Calculated properties

With r²SCAN+rVV10, we obtain for CaCdF₆Tl₂ (space group Pmma) a D_calc of 6.77 g/cm³, a formation energy with respect to competing phases of 22 meV atom⁻¹ and a crystal binding energy relative to isolated atoms of 4.12 eV/atom.
With DFT-r2SCAN, we obtain for Sr2Y2Sc6In4O3 (space group I4/mmm) a volume of 21.8 Å³/atom.
As measured, S3Y2 (P21/m) has a formation enthalpy of -1180 kJ/mol (298 K). Calculations on S₃Y₂ (space group Fddd) (non-spin-polarized) with DFT-r2SCAN yield an E_form of -2.39 eV/atom.
Calculations on CoGeO₄ (space group P4̄2₁m) with DFT-r2SCAN yield a D_calc of 6.06 g/cm³, a crystal binding energy relative to isolated atoms of 4.76 eV/atom and a Fermi-level density of states of 0.064 per eV per atom.
With DFT-r2SCAN, we obtain for the (131) surface of LiZr2N3 (space group C2/m) an ionisation energy of 4.27 eV.
Calculations on O₄Rb₄Si (space group I4̄) with r²SCANh yield a volume of 20.7 Å³/atom.
Calculations on CSi (space group Pnma) with the study of doping limits (r²SCAN, against HSE06's band edges) yield a p-type Fermi level limit above Ev of -0.55 eV and an EC − EF at the n-type doping limit of -0.83 eV.
Calculations on GeTh (space group P6₃/mmc) with DFT-r2SCAN yield a theoretical band gap of 0.00 eV.
With DFT-HSE06, we obtain for GdGe₃₀LiSe₈Te₂₄ (space group Cm) a theoretical band gap of 0.52 eV.
Calculations on Al₇Ga₄Sc₃ (space group C2/m) with DFT-r2SCAN yield a net spin moment of 0.00 Bohr magnetons per atom.
With DFT-r2SCAN, we obtain for Ag₄Cd₈IIn₃MgSe₁₅ (space group Pm) a bulk modulus B of 48 GPa.
With DFT-r2SCAN, we obtain for CMoRe (space group P6₃mc) a bulk modulus B of 355 GPa.
Calculations on MgZnSeS (space group P3m1) with DD-r²SCANH with spin-orbit coupling yield a theoretical band gap of 3.68 eV.
Calculations on BeO₂Zn(210) surface (space group Pna2₁) with DFT-r2SCAN yield an E_surf of 1.28 J/m^2.
With DFT-r2SCAN, we obtain for Nb10Zn2C7 (space group Pm) a D_calc of 7.62 g/cm³, a formation energy with respect to competing phases of 58 meV atom⁻¹, a crystal binding energy relative to isolated atoms of 6.91 eV/atom and a Fermi-level density of states of 0.37 per eV per atom.
Calculations on PtS (space group P42/mmc) (put: donor, on: anion, density: saturated, kelvin: 300, level: hse06-edges) with py-sc-fermi, on r²SCAN+rVV10's energies with HSE06's band edges yield a log₁₀(ne/cm⁻³) at 300 K of 14.7, a log10 of the dissolved donor concentration in cm⁻³ of 14.7 and a depth of EF below the CBM at 300 K of 0.28 eV.